Task: estimate the r2SCAN+rVV10 result for Br4CdSn (C2/m).
Answer: density ρ 4.86 g/cm^3, E_hull (compound itself excluded from the hull) 39 meV per atom and atomization energy per atom 2.69 eV/atom

Task: estimate the r2SCAN+rVV10 result for Al5As3S2Se(010) surface (Pmc21).
Answer: specific surface energy 0.67 J/m2

Task: estimate the r2SCAN result for NScZr2 (P-3m1).
Answer: average volume per atom 18.0 Å³/atom

Task: estimate the PBEsol result for Al4C9Nb4Si2 (P-3m1).
Answer: density ρ 5.12 g/cm^3, E_hull (compound itself excluded from the hull) 63 meV per atom and N(E_F) 0.16 per eV per atom

Task: estimate the r2SCAN+rVV10 result for GeSi5 (C2).
Answer: average volume per atom 22.1 Å³/atom

Q: What does r2SCAN give for Hf3Ni4Sb4 (I-42m)?
A: The ion-clamped dielectric constant (r²SCAN) is 17.44.

Q: What does HSE06+D3 give for Cs2KTlW2S8 (Pmc21)?
A: The E_f is -0.93 eV/atom.

Q: What does r2SCAN give for the (100) surface of Ba4Pm2Cu5TaO14 (P4/mbm)?
A: The specific surface energy is 1.19 J/m2.

Q: What does r2SCAN give for neutral V_O in AgO3W (Pm-3m) (in the oxygen-rich limit)?
A: The formation energy is 4.84 eV.

Q: What does r2SCAN give for LaNi2PSb(112) surface (P4/nmm) (NM calculation)?
A: The WF is 3.94 eV.

Task: estimate the r2SCAN result for Al3Ga4Ge3N13Zn3 (C2221).
Answer: E_f -0.72 eV/atom

Q: What does r2SCAN+rVV10 give for GeMoO5 (P4/n)?
A: The E_f is -1.95 eV/atom.

Task: estimate the the study of adsorption in HSE06 (starting from r2SCAN's structures) result for Ag2BaSiTe4(100) surface (I-42m).
Answer: E_ads(O) from HSE06 0.76 eV, E_ads(S) from HSE06 0.27 eV and difference in adsorption energies (O minus S) at the HSE06 level 0.50 eV

Task: estimate the HSE06 result for As2Ge4Te7 (R-3m).
Answer: calculated E_g^dir 0.43 eV and calculated band gap including spin-orbit coupling 0.18 eV

Task: estimate the RPBE result for AgIrPr2(100) surface (P21/m).
Answer: ΔE_H (RPBE) -0.57 eV

Q: What does r2SCAN give for Mg6N16Ti9(001) surface (P2)?
A: The specific surface energy is 1.29 J/m2.